DFT results

HSE06 run on rhombohedral KAgPdBr₆ (R3, no. 146) finished: calculated smallest direct gap = 1.58 eV
r2SCAN run on rhombohedral Cr₅Se₇Cl (R3m, no. 160) finished: enthalpy of formation = -0.86 eV atom⁻¹
r²SCAN+rVV10 run on tetragonal K₂GdF₅ (I4mm, no. 107) finished: atomic volume = 27.9 Å^3/atom
derived from G0W0 from HSE06 run on tetragonal KMgP (P4/nmm, no. 129), start: HSE06 finished: G0W0 correction to the HSE06 band gap = 0.54 eV
r2SCAN run on CaTiS2 (R-3m) finished: net magnetic moment μ = 0.00 μB per atom
r²SCAN+rVV10 run on AgAsP2S6 (P-31c) finished: atomic volume = 21.2 Å^3/atom
r2SCAN run on orthorhombic MnFe₂As (Cmcm, no. 63) finished: atomic volume = 14.1 Å^3/atom
r2SCAN run on hexagonal RhZrNb₂S₆ (P6₃22, no. 182) finished: mass density = 5.23 g/cm3, decomposition energy (negative if stable) = 54 meV/atom, cohesive energy per atom = 5.46 eV atom⁻¹, D(E_F) = 0.43 per eV per atom